- Co5Al6 (Immm), [100] axis strained uniaxially by -0.8%: HSE06 calculated band gap 0.00 eV
- MgZnCo4S8 (F-43m), under biaxial strain of -3% in the (111) plane, other dimensions fixed: GW (G0W0@r²SCAN) (remark: doubtful: the k-points may have missed a band edge, or a crossing of bands) calculated band gap 1.42 eV
- anti-CdI2-type dititanium oxide, [0001] axis strained uniaxially by +1%: PBEsol+DMFT calculated band gap 0.00 eV
- ScTi2NiO6 (R3): HSE06 (remark: doubtful) calculated band gap 1.05 eV
- LiZn2GaS4 (I-42m): B1WC calculated band gap 3.54 eV
- NaLuCo4O8 (F-43m): PBEsol+U calculated band gap 1.85 eV
- Au2Sn2Te3 (Cmce): HSE06 calculated band gap 0.00 eV
- In5AlP5Sb (P3m1), [1-100] axis strained uniaxially by +1%: HSE06 calculated band gap 0.28 eV
- CuAuSn6 (R-3): r²SCAN-L calculated band gap 0.00 eV
- C4H10Se (P1): DD-PBE0 calculated band gap 6.32 eV
- Li9NO3 (Pm-3m): HSEsol calculated band gap 4.37 eV
- Fe14AlPb (Cmmm): HSE06 (remark: doubtful: the cell isn't fully relaxed) calculated band gap 0.00 eV
- C14H10Cl4FeO2S7 (P-1), under 4 GPa: HISS calculated band gap 0.55 eV
- Hf2O (P42/mnm): r²SCAN+SOC calculated band gap 0.00 eV
- InBNP (C2/m): optB88-vdW calculated band gap 0.95 eV
- PbSn4Te5 (C2/m): HSE06 calculated band gap 0.40 eV